We ran DFT (r2SCAN) on a (110)-oriented surface of monoclinic ZnBeGe₂N₄ [Pc, No. 7] (remark: may be polar) and found that its surface energy γ is 2.00 J/m2.